Calculated properties

[HSE06] chromium sesquioxide (Immm, orthorhombic), FM configuration: maximum spin magnetic moment on a single atom = 2.442 μ_B [measured: Cr2O3 (R-3c): ordered moment 2.8 μB (for Cr, 4.2 K)]
[mTASK] Rb2NiCl5 (I4mm, tetragonal): maximum spin magnetic moment on a single atom = 0.926 μ_B
[mBJ] MgMnO2 (P21/m), +1.5% shear strain between [100] and [010]: maximum spin magnetic moment on a single atom = 4.467 μ_B
[HSE06] FeCdGe2As4 (I-4, tetragonal): maximum spin magnetic moment on a single atom = 3.449 μ_B
[PBEsol] Hf3VO8 (Pm): maximum spin magnetic moment on a single atom = 0.947 μ_B
[r2SCAN] defect chalcopyrite cobalt thiogallate, ↑↑↓: maximum spin magnetic moment on a single atom = 2.411 μ_B, total energy relative to the calculation initialised with parallel magnetic moments = -0.251 meV per Co atom
[HSE06] SnMn3STe3 (P3m1, trigonal): maximum spin magnetic moment on a single atom = 4.539 μ_B
[PBEsol+SOC] UPtSb (P6_3/mmc, hexagonal): maximum spin magnetic moment on a single atom = 1.849 μ_B, largest single-atom μ_orb (magnitude) = 0.649 μ_B
[HSE06] BaIrSiO6 (P312, trigonal), strained +6.75% in shear between [0001] and [11-20]: maximum spin magnetic moment on a single atom = 1.581 μ_B
[DD-RSH-CAM] SrReF6 (R-3m, rhombohedral): maximum spin magnetic moment on a single atom = 1.886 μ_B
[PBEsol] Mn2CrGaO6 (R3, rhombohedral): maximum spin magnetic moment on a single atom = 3.853 μ_B
[HSE06] Mg6OsS6O2 (I4/mmm) (remark: doubtful: differences from other cells or methods may come from unequal k-meshes, smearings or other settings): maximum spin magnetic moment on a single atom = 1.167 μ_B
[r2SCAN+D3(BJ)] VCdBr4 (C2/m, monoclinic), 120-degree spiral spin configuration: maximum spin magnetic moment on a single atom = 2.554 μ_B, total energy difference ΔE relative to the FM-initialised state = -1.351 meV per V atom
[HSE06] GdCdAsO (P4/nmm), -2.4% biaxial strain in the (001) plane, other dimensions held: maximum spin magnetic moment on a single atom = 6.848 μ_B
[PBE+U] Eu3GaSn2Sb (Cmce, orthorhombic): maximum spin magnetic moment on a single atom = 6.760 μ_B
[LDA] MnAlSn (P4/nmm, tetragonal), FM configuration: maximum spin magnetic moment on a single atom = 1.532 μ_B